Simulation summary

BaLaAuO3 in Cmcm, electron carriers
functional: HSE06 + spin-orbit coupling
thermoelectric power (TEP) at 900 K with doping of 1e+18 per cubic centimetre: -673 uV/K
thermoelectric power (TEP) at 900 K with doping of 1e+19 per cubic centimetre: -475 uV/K
thermoelectric power (TEP) at 900 K with doping of 1e+20 per cubic centimetre: -276 uV/K
thermoelectric power (TEP) at 900 K with doping of 1e+21 per cubic centimetre: -85 uV/K

Ba2SrB6O12 in R-3c, electron carriers
functional: r2SCAN + spin-orbit coupling
thermoelectric power (TEP) at 900 K with doping of 1e+18 per cubic centimetre: -567 uV/K
thermoelectric power (TEP) at 900 K with doping of 1e+19 per cubic centimetre: -370 uV/K
thermoelectric power (TEP) at 900 K with doping of 1e+20 per cubic centimetre: -183 uV/K

Ba6Mg7F26 in Immm, holes in the valence band
functional: r2SCAN + spin-orbit coupling
remark: The holes are so heavy that they may hop rather than move in bands, which the calculation assumes
thermoelectric power (TEP) at 900 K with doping of 1e+18 per cubic centimetre: 816 uV/K
thermoelectric power (TEP) at 900 K with doping of 1e+19 per cubic centimetre: 618 uV/K
thermoelectric power (TEP) at 900 K with doping of 1e+20 per cubic centimetre: 420 uV/K
thermoelectric power (TEP) at 900 K with doping of 1e+21 per cubic centimetre: 224 uV/K

TlC3H2S in P-1, holes in the valence band
functional: HSE06 + spin-orbit coupling
thermoelectric power (TEP) at 900 K with doping of 1e+18 per cubic centimetre: 742 uV/K
thermoelectric power (TEP) at 900 K with doping of 1e+19 per cubic centimetre: 544 uV/K
thermoelectric power (TEP) at 900 K with doping of 1e+20 per cubic centimetre: 346 uV/K
thermoelectric power (TEP) at 900 K with doping of 1e+21 per cubic centimetre: 145 uV/K

HP-bismuth oxide, holes in the valence band
functional: HSE06 + spin-orbit coupling
thermoelectric power (TEP) at 900 K with doping of 1e+18 per cubic centimetre: 763 uV/K
thermoelectric power (TEP) at 900 K with doping of 1e+19 per cubic centimetre: 565 uV/K
thermoelectric power (TEP) at 900 K with doping of 1e+20 per cubic centimetre: 367 uV/K
thermoelectric power (TEP) at 900 K with doping of 1e+21 per cubic centimetre: 173 uV/K

Li(NH3)I in Cmc21, electrons
functional: r2SCAN + spin-orbit coupling
thermoelectric power (TEP) at 900 K with doping of 1e+18 per cubic centimetre: -518 uV/K
thermoelectric power (TEP) at 900 K with doping of 1e+19 per cubic centimetre: -322 uV/K
thermoelectric power (TEP) at 900 K with doping of 1e+20 per cubic centimetre: -143 uV/K

Ba3Y4O9 in R32, electron carriers
functional: HSE06 + spin-orbit coupling
thermoelectric power (TEP) at 900 K with doping of 1e+18 per cubic centimetre: -687 uV/K
thermoelectric power (TEP) at 900 K with doping of 1e+19 per cubic centimetre: -490 uV/K
thermoelectric power (TEP) at 900 K with doping of 1e+20 per cubic centimetre: -298 uV/K
thermoelectric power (TEP) at 900 K with doping of 1e+21 per cubic centimetre: -129 uV/K

Ba2PdH4 in Pnma, holes in the valence band
functional: r2SCAN + spin-orbit coupling
thermoelectric power (TEP) at 900 K with doping of 1e+18 per cubic centimetre: 780 uV/K
thermoelectric power (TEP) at 900 K with doping of 1e+19 per cubic centimetre: 582 uV/K
thermoelectric power (TEP) at 900 K with doping of 1e+20 per cubic centimetre: 384 uV/K
thermoelectric power (TEP) at 900 K with doping of 1e+21 per cubic centimetre: 190 uV/K

cesium permanganate in Pnma, holes in the valence band
functional: r2SCAN + spin-orbit coupling
remark: The holes are so heavy that they may hop rather than move in bands, which the calculation assumes
thermoelectric power (TEP) at 900 K with doping of 1e+18 per cubic centimetre: 906 uV/K
thermoelectric power (TEP) at 900 K with doping of 1e+19 per cubic centimetre: 707 uV/K
thermoelectric power (TEP) at 900 K with doping of 1e+20 per cubic centimetre: 509 uV/K
thermoelectric power (TEP) at 900 K with doping of 1e+21 per cubic centimetre: 310 uV/K

ordered Cd0.2Zn0.8S in P3m1, electron carriers
functional: r2SCAN + spin-orbit coupling
thermoelectric power (TEP) at 900 K with doping of 1e+18 per cubic centimetre: -432 uV/K
thermoelectric power (TEP) at 900 K with doping of 1e+19 per cubic centimetre: -237 uV/K
thermoelectric power (TEP) at 900 K with doping of 1e+20 per cubic centimetre: -72 uV/K

Mg2ZnF6 in Pnnm, holes in the valence band
functional: HSE06 + spin-orbit coupling
remark: The holes are so heavy that they may hop rather than move in bands, which the calculation assumes
thermoelectric power (TEP) at 900 K with doping of 1e+18 per cubic centimetre: 850 uV/K
thermoelectric power (TEP) at 900 K with doping of 1e+19 per cubic centimetre: 651 uV/K
thermoelectric power (TEP) at 900 K with doping of 1e+20 per cubic centimetre: 453 uV/K
thermoelectric power (TEP) at 900 K with doping of 1e+21 per cubic centimetre: 252 uV/K

YSc3O6 in Ia-3, electron carriers
functional: HSE06 + spin-orbit coupling
thermoelectric power (TEP) at 900 K with doping of 1e+18 per cubic centimetre: -640 uV/K
thermoelectric power (TEP) at 900 K with doping of 1e+19 per cubic centimetre: -442 uV/K
thermoelectric power (TEP) at 900 K with doping of 1e+20 per cubic centimetre: -248 uV/K
thermoelectric power (TEP) at 900 K with doping of 1e+21 per cubic centimetre: -80 uV/K

CaMgZnF6 in P-31c, electrons
functional: HSE06 + spin-orbit coupling
thermoelectric power (TEP) at 900 K with doping of 1e+18 per cubic centimetre: -561 uV/K
thermoelectric power (TEP) at 900 K with doping of 1e+19 per cubic centimetre: -365 uV/K
thermoelectric power (TEP) at 900 K with doping of 1e+20 per cubic centimetre: -180 uV/K

Ba2LaSbO6 in R-3, holes in the valence band
functional: r2SCAN + spin-orbit coupling
thermoelectric power (TEP) at 900 K with doping of 1e+18 per cubic centimetre: 884 uV/K
thermoelectric power (TEP) at 900 K with doping of 1e+19 per cubic centimetre: 686 uV/K
thermoelectric power (TEP) at 900 K with doping of 1e+20 per cubic centimetre: 487 uV/K
thermoelectric power (TEP) at 900 K with doping of 1e+21 per cubic centimetre: 290 uV/K

CuBe2GaS4 in I-42m, holes in the valence band
functional: HSE06 + spin-orbit coupling
thermoelectric power (TEP) at 900 K with doping of 1e+18 per cubic centimetre: 748 uV/K
thermoelectric power (TEP) at 900 K with doping of 1e+19 per cubic centimetre: 550 uV/K
thermoelectric power (TEP) at 900 K with doping of 1e+20 per cubic centimetre: 355 uV/K
thermoelectric power (TEP) at 900 K with doping of 1e+21 per cubic centimetre: 180 uV/K

IrSi3P3 in P2_1, holes in the valence band
functional: r2SCAN + spin-orbit coupling
thermoelectric power (TEP) at 900 K with doping of 1e+18 per cubic centimetre: 740 uV/K
thermoelectric power (TEP) at 900 K with doping of 1e+19 per cubic centimetre: 543 uV/K
thermoelectric power (TEP) at 900 K with doping of 1e+20 per cubic centimetre: 345 uV/K
thermoelectric power (TEP) at 900 K with doping of 1e+21 per cubic centimetre: 150 uV/K

Si2Se in Cmcm, holes in the valence band
functional: r2SCAN + spin-orbit coupling
remark: The undoped crystal's own electrons and holes change the coefficient by 10 μV/K or more up to 10¹⁹ per cm³ at 300 K, up to 10²⁰ at 600 K and up to 10²⁰ at 900 K, and the second set's often at heavier doping and lower temperature too. Those values, of which some even have their sign reversed, hang on the gap, and on giving electrons and holes the same relaxation time. r2SCAN usually makes a gap too narrow. HSE06 gives these bands a gap of 0.50 eV
thermoelectric power (TEP) at 900 K with doping of 1e+18 per cubic centimetre: -19 uV/K
thermoelectric power (TEP) at 900 K with doping of 1e+19 per cubic centimetre: 2 uV/K
thermoelectric power (TEP) at 900 K with doping of 1e+20 per cubic centimetre: 116 uV/K

YMgScS4 in Imma, electrons
functional: r2SCAN + spin-orbit coupling
thermoelectric power (TEP) at 900 K with doping of 1e+18 per cubic centimetre: -620 uV/K
thermoelectric power (TEP) at 900 K with doping of 1e+19 per cubic centimetre: -423 uV/K
thermoelectric power (TEP) at 900 K with doping of 1e+20 per cubic centimetre: -244 uV/K
thermoelectric power (TEP) at 900 K with doping of 1e+21 per cubic centimetre: -122 uV/K

potassium trisulfide in Cmc2_1, holes in the valence band
functional: HSE06 + spin-orbit coupling
thermoelectric power (TEP) at 900 K with doping of 1e+18 per cubic centimetre: 782 uV/K
thermoelectric power (TEP) at 900 K with doping of 1e+19 per cubic centimetre: 584 uV/K
thermoelectric power (TEP) at 900 K with doping of 1e+20 per cubic centimetre: 386 uV/K
thermoelectric power (TEP) at 900 K with doping of 1e+21 per cubic centimetre: 186 uV/K

MgZn2O3 in P-3m1, holes in the valence band
functional: r2SCAN + spin-orbit coupling
thermoelectric power (TEP) at 900 K with doping of 1e+18 per cubic centimetre: 910 uV/K
thermoelectric power (TEP) at 900 K with doping of 1e+19 per cubic centimetre: 712 uV/K
thermoelectric power (TEP) at 900 K with doping of 1e+20 per cubic centimetre: 514 uV/K
thermoelectric power (TEP) at 900 K with doping of 1e+21 per cubic centimetre: 317 uV/K

Sr2BiVO6 in Cmc2_1, holes in the valence band
functional: r2SCAN + spin-orbit coupling
thermoelectric power (TEP) at 900 K with doping of 1e+18 per cubic centimetre: 774 uV/K
thermoelectric power (TEP) at 900 K with doping of 1e+19 per cubic centimetre: 575 uV/K
thermoelectric power (TEP) at 900 K with doping of 1e+20 per cubic centimetre: 376 uV/K
thermoelectric power (TEP) at 900 K with doping of 1e+21 per cubic centimetre: 173 uV/K

AgScCr2O8·2H2O in P-1, holes in the valence band
functional: r2SCAN + spin-orbit coupling
remark: The undoped crystal's own electrons and holes change the coefficient by 10 μV/K or more up to 10¹⁸ per cm³ at 900 K, and the second set's often at heavier doping and lower temperature too. Those values hang on the gap, and on giving electrons and holes the same relaxation time. r2SCAN usually makes a gap too narrow. HSE06 gives these bands a gap of 2.81 eV; The holes are so heavy that they may hop rather than move in bands, which the calculation assumes
thermoelectric power (TEP) at 900 K with doping of 1e+18 per cubic centimetre: 720 uV/K
thermoelectric power (TEP) at 900 K with doping of 1e+19 per cubic centimetre: 576 uV/K
thermoelectric power (TEP) at 900 K with doping of 1e+20 per cubic centimetre: 377 uV/K
thermoelectric power (TEP) at 900 K with doping of 1e+21 per cubic centimetre: 172 uV/K

Ag2GeS3 in Cc, holes in the valence band
functional: r2SCAN + spin-orbit coupling
remark: The undoped crystal's own electrons and holes change the coefficient by 10 μV/K or more up to 10¹⁹ per cm³ at 900 K, and the second set's often at heavier doping and lower temperature too. Those values, of which some even have their sign reversed, hang on the gap, and on giving electrons and holes the same relaxation time. r2SCAN usually makes a gap too narrow. HSE06 gives these bands a gap of 1.54 eV
thermoelectric power (TEP) at 900 K with doping of 1e+18 per cubic centimetre: -35 uV/K
thermoelectric power (TEP) at 900 K with doping of 1e+19 per cubic centimetre: 554 uV/K
thermoelectric power (TEP) at 900 K with doping of 1e+20 per cubic centimetre: 380 uV/K
thermoelectric power (TEP) at 900 K with doping of 1e+21 per cubic centimetre: 187 uV/K

half-Heusler ScAuSn in F-43m, holes in the valence band
functional: HSE06 + spin-orbit coupling
thermoelectric power (TEP) at 900 K with doping of 1e+18 per cubic centimetre: -29 uV/K
thermoelectric power (TEP) at 900 K with doping of 1e+19 per cubic centimetre: -7 uV/K
thermoelectric power (TEP) at 900 K with doping of 1e+20 per cubic centimetre: 133 uV/K
thermoelectric power (TEP) at 900 K with doping of 1e+21 per cubic centimetre: 79 uV/K